Computed values

DFT-r2SCAN predicts that a substitutional Re impurity at the Ga site (ReGa) in ordered Ga0.25Al0.75P (space group P-43m, #215) (atomically ordered alloy) has a distance from the Re atom to its nearest neighbour, P (charge -1) of 2.33 Å and a displacement of the Re atom from the lattice site (charge -1) of 0.07 Å.